First-principles data

BCSnV (P3m1, #156)
functional: PET-OMat-S (machine-learned potential)
average volume per atom: 13.2 Å^3/atom

Sn2BiNbO6 (Amm2)
functional: MACE-MPA-0 (machine-learned potential)
average volume per atom: 17.5 Å^3/atom